First-principles data

Q: What does DFT (r2SCAN) give for Sr3SSe2 [P-3m1] (remark: without LO-TO splitting)?
A: The highest-frequency Γ mode without LO–TO splitting is 235 cm^-1.

Q: What does DFT-PBEsol give for HfCoP [P-62m] (remark: without LO-TO splitting)?
A: The highest-frequency Γ mode without LO–TO splitting is 420 cm^-1.